Computed values

r²SCAN-D4//ωB97X-D3(BJ) predicts that the gas-phase dissociative ionization e⁻ + APTES → CH3CH2OSi(CH2CH2)(OCH2CH3)2⁺ + CH2NH2 + 2 e⁻ (parent molecule: (3-aminopropyl)triethoxysilane) (remark: not checked against measurements) has a thermochemical onset at 0 K of 9.44 eV. r²SCAN+rVV10 gives the reaction MoO2Cl2 → MoO2Cl* + Cl* at a full inhibitor layer of aniline (bound by aniline → aniline*; 1.8 per nm²) on clean Pt(111) (1.67 nm² cell) (remark: an unconfirmed saddle) a transition-state Mo–Cl distance (reacting atoms) of 3.26 Å, a transition-state Mo–Pt distance (reacting atoms) of 2.46 Å and a transition-state Cl–Pt distance (reacting atoms) of 2.36 Å. transition-state theory on PBE0-D3(BJ) predicts that the gas-phase reaction TiCl3(NHEt) → TiCl3(NH2) + C2H4 (remark: not checked against measurements) has a log10 k$_{uni}$ (s⁻¹) in the high-pressure limit at 200 °C of -19.4, a log10 k$_{uni}$ (s⁻¹) in the high-pressure limit at 300 °C of -13.5 and a log10 k$_{uni}$ (s⁻¹) in the high-pressure limit at 400 °C of -9.4. r²SCAN+rVV10 on r²SCAN geometries gives (111) cleavage through a layer of substitutional C on Si sites in silicon in No. 227 (1.95 C per nm² or 1 per 4 primitive cells of the plane, neutral cell, cut between atomic planes 2.36 Å apart) (remark: not checked against measurements; may be of another magnetic state) a W$_{sep}$(with C) − W$_{sep}$(pure) per C atom for rigid cleavage of 0.26 eV, a σ$_{max}$ of the rigid traction–separation curve (estimated at the r²SCAN peak position) of 24.1 GPa and a relative change in maximum cleavage stress with respect to the pristine crystal, estimated at the separation where the r²SCAN traction peaks of 6.0 %. PBE0-D3(BJ) gives the gas-phase reaction InEtCl2 → InEtCl + Cl (remark: not checked against measurements) a BDE at 298 K of 373.8 kJ/mol and a ΔS of reaction at T = 298 K and p = 1 bar of 142 J/(mol K). B2GP-PLYP-D3(BJ)//ωB97X-D3(BJ) gives the gas-phase dissociative ionization e⁻ + iPrCpH → C8H11 (SMILES C[C](C)C1=CC=CC1) + H⁺ + 2 e⁻ (parent molecule: 1-isopropylcyclopentadiene) (remark: this method's mean absolute error is over its lab check's limit; spin-contaminated) a thermochemical onset at 0 K of 16.83 eV. DFT (r2SCAN) gives an In atom (bonded to 5 O; to 6 O without the defect; 2.19 Å from the defect) at an O vacancy (charge +2; the missing O was bonded to 2 In and 2 Zn; nearest metals Zn at 1.9 Å, In at 2.2 Å, In at 2.3 Å, Zn at 2.5 Å and In at 3.6 Å) in amorphous In-Ga-Zn-O (In:Ga:Zn = 3:1:2) (remark: not checked against measurements; a learned potential made the glass; without the cell's charged background, about 0.2 eV higher per unit of positive charge; with the core hole its sign may differ) an In 1s binding energy shift in the initial-state approximation, relative to the In mean in the pristine film of 0.28 eV and a change in the atom's initial-state In 1s binding energy on introducing the defect of 0.38 eV. transition-state theory on optB88-vdW//r²SCAN+rVV10 gives the reaction HfCl4 → HfCl3* + Cl* at a full inhibitor layer of 3-hexyne (bound by hexyne → C6H9* + H*; 2.6 per nm²) on bare C54 TiSi$_{2}$(001) surface (1.57 nm² cell, gas at 10 Pa) (remark: not checked against measurements; an unconfirmed saddle; other bonds change too; the product can fall back, so it assumes a further step that takes 1 s; the slab has a lower form; with estimated vibrations) a log10 of net reaction events per site per second at 150 °C, disregarding competing reactions of -22.7, a log10 of net reaction events per site per second at 250 °C, disregarding competing reactions of -21.0 and a log10 of net reaction events per site per second at 350 °C, disregarding competing reactions of -19.8. DFT (r2SCAN) predicts that an oxygen vacancy adjacent to a chlorine atom occupying an oxygen lattice site in cuprite cuprous oxide (charge -1) (remark: such values missed their lab check, which had only other elements) has a Cu 2p ΔBE (initial state, defective minus perfect crystal, 2-atom average at 3.3 Å from the defect center) of -0.92 eV and an initial-state Cu 2p BE shift vs. pristine bulk (one atom, 3.4 Å from defect center) of -0.76 eV. r²SCAN+rVV10 gives monoclinic (P21/c) HfO2 with Y on 6.25% of the cation sites and compensating vacancies on 1.56% of the O sites (clamped to the polar phase's (001) plane at +1% biaxial strain, in its own lowest orientation, one quasi-random Hf30Y2O63 cell) a Q$_{Bader}$(Y), mean of 2.23 e, a Q$_{Bader}$(Hf), mean of 2.72 e and a Q$_{Bader}$(O), mean of -1.37 e. detailed balance with unit sticking on optB88-vdW//rev-vdW-DF2 predicts that SiO adsorbed on Al/Sc-terminated Al3Sc(111) (remark: the same calculation in rev-vdW-DF2 missed its lab check on binding energies) has a log10(k$_{des}$/s⁻¹) at 200 °C of -11.0, a log10(k$_{des}$/s⁻¹) at 300 °C of -6.3 and a log10(k$_{des}$/s⁻¹) at 400 °C of -3.0. DFT (r2SCAN) gives host O atom near the interface of a-HfO$_{2}$ on a-In$_{2}$O$_{3}$ (0.5 Å into the amorphous In2O3 from interface 2, total charge +1, reaction: O-H → H on another O, sought towards the channel's middle) (remark: one path at one site in one model; not checked against measurements) a forward activation energy of 0.39 eV. transition-state theory on optB88-vdW//r²SCAN+rVV10 predicts that the reaction HfCpCl3 → C5H4Cl3Hf* + H* (by C-H scission; HfCpCl3 = trichloro(cyclopentadienyl)hafnium) at a full inhibitor layer of butanethiol (bound by BuSH → C4H9* + S* + ½ H2; 2.7 per nm²) on clean W(110) (1.48 nm² cell, gas at 10 Pa) (remark: not checked against measurements; assumes that the H is carried off; the inhibitors move aside, over an unknown barrier; with estimated vibrations) has a log10 of net reaction events per site per second at 150 °C, disregarding competing reactions of -6.2, a log10 of net reaction events per site per second at 250 °C, disregarding competing reactions of -5.4 and a log10 of net reaction events per site per second at 350 °C, disregarding competing reactions of -4.8. HSE06 on r²SCAN geometries predicts that a Ga atom (neighbours O at 1.85, 1.88 and 1.92 Å; H at 1.56 Å; nearest metal Zn at 2.88 Å; 1.56 Å from the defect) at interstitial H (charge -1; as H on metal; nearest metals Ga at 1.6 Å, Zn at 2.1 Å, In at 2.7 Å, Zn at 3.2 Å and Ga at 3.3 Å) in amorphous In-Ga-Zn oxide (In:Ga:Zn = 1:3:6) (remark: such values missed their lab check; a learned potential made the glass; usually not the lowest form at this charge; includes a lasting rearrangement of the glass) has a ⁷¹Ga quadrupole coupling constant (C_Q) of -23.8 MHz and a η (EFG) of 0.25. LC-ωPBE-D3(BJ)/SMD//B3LYP-D4 predicts that Si–O bond cleavage in Si(OH)$_{3}$-OSiH$_{3}$ (a cluster model of SiO$_{2}$) by HF$_{2}$⁻ in aqueous solution (2 further explicit waters, etchant at 1 mol/L, associative path) (remark: this method missed its lab check; the change with temperature is unreliable) has a log10 of the Eyring rate constant per bond (s⁻¹) at 80 °C and 1 M etchant of 4.0. r²SCAN+rVV10//rev-vdW-DF2 gives NCCHO* → HCO* + CN* on Cu(111) (remark: not checked against measurements) a surface reaction energy ΔE, each adsorbate in its own cell of 0.03 eV. DFT (LDA) gives perovskite BaTiO3 ((001) film at -2% biaxial strain, space group P4mm, pseudocubic axes a ≤ b, single domain at 0 K and fixed strain) (remark: the same calculation in r2SCAN+rVV10 missed its lab check; the cell is polar, so this may be a frozen ferroelectric's response) a secant permittivity along the film normal between ±1 MV/cm of 26.9, an induced out-of-plane polarisation at a field of 1 MV/cm, in the stiffer sense of 2.21 μC/cm2 and a capacitive energy density at 1 MV/cm (E ⊥ film plane, stiffer bias direction) of 1.06 J/cm³. PBE0-D3(BJ) predicts that gaseous MgCl(NH2) has a R(Mg-Cl), central atom-ligand of 2.183 Å, a R(Mg-N), central atom-ligand of 1.874 Å, a q$_{IAO}$ of the central Mg of 1.62 e and a net Bader charge on the Mg center of 1.70 e. ωB97M-V//PBE0-D3(BJ) gives gaseous RuI3 an energy of the sextet relative to the quartet of 27.8 kJ/mol and an energy of the doublet relative to the quartet of 33.6 kJ/mol. r²SCAN + SOC + Boltzmann transport with a constant relaxation time gives GeMgNi in No. 62 (r2SCAN structure, axes b < a < c) (remark: the same calculation in r2SCAN missed its lab check on Hall coefficients for a constant mean free path; the mean Hall coefficient's sign depends on the scattering that is assumed; so anisotropic that a polycrystal's value can lie far from the mean) an ordinary R$_{H}$ (B ∥ a, B → 0, 295 K) of 2.35 ×10⁻¹⁰ m³/C, an ordinary R$_{H}$ (B ∥ b, B → 0, 295 K) of 0.925 ×10⁻¹⁰ m³/C, a low-field ordinary Hall coefficient R$_{H}$ at 295 K for B ∥ c of 1.75 ×10⁻¹⁰ m³/C and an orientation-averaged normal Hall coefficient at 295 K (low field, negative for n-type conduction) of 1.67 ×10⁻¹⁰ m³/C. scalar-relativistic LDA gives the Ga + As system (two neutral atoms in free space) (lowest electronic state found, relative to the separate atoms) (remark: not checked against measurements) an interatomic potential energy U(r) at r = 2 Å of -2.032 eV and an interatomic potential energy U(r) at r = 2.2 Å of -2.639 eV. DFT (r2SCAN) gives an O atom (neighbours Zn at 2.01 Å (which has 4 O), In at 2.13 Å (4 O), In at 2.17 Å (5 O), Zn at 2.24 Å (5 O); 3.65 Å from the defect) at an O vacancy (charge +1; the missing O was bonded to 3 In; nearest metals In at 2.1 Å, In at 2.2 Å, In at 2.6 Å, In at 3.3 Å and Zn at 3.5 Å) in amorphous In-Ga-Zn-O (In:Ga:Zn = 2:1:2) (remark: not checked against measurements; a learned potential made the glass; this form is never the stable one in HSE06) a one-third of the trace of the ¹⁷O hyperfine tensor of -30.6 MHz, a principal value of A(¹⁷O) with the smallest magnitude of -20.5 MHz, a ¹⁷O hyperfine principal value (intermediate in magnitude) of -20.5 MHz and a largest-magnitude principal value of the ¹⁷O hyperfine tensor of -50.8 MHz. DD-r²SCAN gives a copper interstitial defect adjacent to a silicon atom occupying a hafnium lattice site in baddeleyite-type hafnium oxide (in its lowest form at each charge) (remark: the supercell may bias an open shell's anisotropy; not checked against measurements) a biaxial strain coefficient of the formation energy ((001) plane, tensile strain positive) in charge state +2, Fermi energy at the valence-band maximum of 176 meV/% and a ∂E$_{form}$/∂ε for [100] uniaxial loading with free lateral relaxation, tensile strain positive, charge +2, Fermi energy at the VBM of 97 meV/%. transition-state theory on r²SCAN+rVV10 predicts that the reaction [CH3O]* + RuCp2 → C5H5* + [CH3O]Ru(C5H5)* (RuCp2 = bis(cyclopentadienyl)ruthenium) at a full inhibitor layer of trimethoxy(propyl)silane (bound by Si(nPr)(OMe)3 → SiC5H13O2* + CH3O*; 1.7 per nm²), less one molecule per cell, on clean TiN (100) facet (1.78 nm² cell, gas at 10 Pa) (remark: not checked against measurements; from a constrained structure, not a true saddle; the constraint may raise the top; with estimated vibrations) has a log10 of net reaction events per site per second at 150 °C, disregarding competing reactions of -33.7, a log10 of net reaction events per site per second at 250 °C, disregarding competing reactions of -27.2 and a log10 of net reaction events per site per second at 350 °C, disregarding competing reactions of -22.8. ωB97M-V//PBE0-D3(BJ) gives the gas-phase reaction Hf(NH2)3(NMe2) → Hf(NH2)2(NMe2) + NH2 (remark: not checked against measurements; a structure keeps a stray imaginary mode) a BDE at 298 K of 444.0 kJ/mol, a Gibbs energy change on reaction at 298 K and 1 bar of 397 kJ/mol, a Gibbs energy change on reaction at 500 K and 1 bar of 365 kJ/mol and a Gibbs energy change on reaction at 700 K and 1 bar of 335 kJ/mol. RPBE on rescaled r²SCAN geometries gives an isolated 0.78 nm thick (001) slab of molybdenum disilicide in No. 139 (6 atomic layers, both faces Si-terminated and cut 1.29 Å above the next Mo layer, with 9.7 F atoms/nm² adsorbed in an ordered layer on the top face) (remark: not checked against measurements) an energy of adsorption per fluorine atom from 1/2 F$_{2}$, negative when bound, neglecting zero-point vibrations of -4.10 eV. B2GP-PLYP-D3(BJ)//ωB97X-D3(BJ) predicts that gas-phase negative ion formation via e⁻ + RhBr(CO)$_{2}$ → Rh(CO)$_{2}$⁻ + Br (remark: not checked against measurements) has a thermochemical onset at 0 K of 0.65 eV. transition-state theory with Eckart tunneling on PBE0-D3(BJ)//ωB97X-D3(BJ) predicts that the gas-phase reaction Zr(N(CH3)2)4 + SiH(NH2)3 → ZrH(N(CH3)2)3 + Si(NH2)3(N(CH3)2) (second reactant: a molecular model of a hydride on nitride; surface modeled: silicon nitride) (remark: not checked against measurements; another of the model's groups binds in the highest saddle, which may lie too low; overstated, as the saddle lies below the reactants) has a base-10 logarithm of the limiting high-pressure rate constant k$_{∞}$ in cm³ molecule⁻¹ s⁻¹ at 100 °C of -14.1, a base-10 logarithm of the limiting high-pressure rate constant k$_{∞}$ in cm³ molecule⁻¹ s⁻¹ at 200 °C of -14.1, a base-10 logarithm of the limiting high-pressure rate constant k$_{∞}$ in cm³ molecule⁻¹ s⁻¹ at 300 °C of -14.7 and a base-10 logarithm of the limiting high-pressure rate constant k$_{∞}$ in cm³ molecule⁻¹ s⁻¹ at 400 °C of -15.0. optB88-vdW//rev-vdW-DF2 gives H loss from SiH$_{3}$N(C(CH$_{3}$)(NCH$_{3}$))(CH$_{3}$)* to give SiH$_{2}$N(C(CH$_{3}$)(NCH$_{3}$))(CH$_{3}$)* + H* on the Ir(111) facet (remark: the same calculation in rev-vdW-DF2 missed its lab check; it probably has a faster way to split; no saddle, as the path falls straight to the products; a reactant or product has no intact minimum; further bonds break past the saddle) a maximum energy along the proposed reaction path, relative to the gas-phase reactant of -3.26 eV. r²SCAN-D4/SMD//B3LYP-D4 predicts that the Ge–H oxidation reaction of GeH(GeH$_{3}$)$_{2}$-H (a model cluster for germanium) with the HO$_{2}$⁻ ion in aqueous solution (1 further explicit water, etchant at 1 mol/L, one-step oxidation) (remark: this method missed its lab check; the change with temperature is unreliable; with so few waters the separated reactants lie too high, so the etchant seems too reactive; ωB97M-V's barriers for Ge and SiGe are far above those from measured etch rates) has a log10 of the Eyring rate constant per bond (s⁻¹) at 80 °C and 1 M etchant of 0.0. DD-r²SCAN gives a selenium atom occupying an oxygen lattice site in alpha-quartz silica (net spin 2 μB at charge +2 and 1 μB at charge +1, in a metastable form at charge +2) a total mass-weighted distortion ΔQ (+2/+1) of 9.02 amu^½ Å and a max. atomic displacement, +2/+1 of 1.16 Å. harmonic transition-state theory on r²SCAN+rVV10//rev-vdW-DF2 gives the reaction Al(C$_{2}$H$_{5}$)* + H* → Al* + C$_{2}$H$_{6}$* on Al/Ir-terminated IrAl(110) (remark: the same calculation in rev-vdW-DF2 missed its lab check on barriers) a log10 of the forward reaction rate per site in s⁻¹ at unit coverages and 200 °C of -7.6, a log10 of the forward reaction rate per site in s⁻¹ at unit coverages and 300 °C of -4.1, a log10 of the forward reaction rate per site in s⁻¹ at unit coverages and 400 °C of -1.7 and a base-10 logarithm of the per-site reverse rate constant in s⁻¹ at 300 °C and unit coverages of 4.5.